DFT results

Within MACE-MPA-0 (machine-learned potential), hexagonal Fe$_2$SnPb (P$\bar{6}$m2) (remark: without LO-TO splitting) is found to have an ω$_{max}$(Γ) of 201 1/cm. fluoroperovskite TlCaF$_3$ (with the lattice vectors of CsCaF$_3$) was studied in PBEsol (remark: without LO-TO splitting), where its ω$_{max}$(Γ) equals 375 1/cm.